First-principles data

Crystal  Symmetry  Case  Theory  Remark  Surface energy [J/m2]
HfPdGe  F-43m  (100) surface  r²SCAN  -  1.86
Cd₁₄Te₁₆Ti (104)  P4̄2m  -  r²SCAN+rVV10  may be polar  0.37
NiPd₃ (102)  P4/mmm  -  r²SCAN  -  1.57
Cs2Sc3O2N2  P21/m  (001) surface  r²SCAN+rVV10  -  0.08